First-principles data

formula & system & functional & remark & shortest Sn-Ni contact [Å] & shortest Sn-Si contact [Å] & Q_Bader of solute Sn [e] & increase in normal expansion over the pure, solute-free grain boundary [Å] \\
\hline
Sn substituting for Ni at the (011) twin boundary in MnP-type NiSi & 3.01 solute atoms per nm² & r2SCAN & the solute changed the boundary's structure & 2.62 & 2.63 & 0.41 & 0.57 \\